DFT results

| formula | system | method | remark | binding energy of the Br 3d5/2 photoemission line (zero at the Fermi level, calibrated using one measured line) [eV] |
|---|---|---|---|---|
| Ru(0001) with a quarter monolayer of atomic oxygen adsorbed at hcp hollows in a (2×2) arrangement | Br atom (in Br3Ti; bonded to Ti, and to Ru of the surface) of reacted TiBr4 (split into Br3Ti (on O and Ru) and Br (on Ru)), θ = 0.99 nm⁻² | RPBE ΔSCF on r2SCAN+rVV10 geometries | its lab check passed, but had no case like this; other products may be lower | 69.05 |